First-principles data

Within SevenNet-0 (machine-learned potential), NiPt3Si4 (space group Pm) (biaxially strained by +3% in the (100) plane) is found to have an energy difference ΔE with respect to the unstrained lattice of 12.20 meV per atom and a direction-averaged in-plane stress σip (positive for tension) of 4.309 GPa.

RuTl2 (space group I41/amd) was studied in WC, where its calculated energy gap equals 0.00 eV.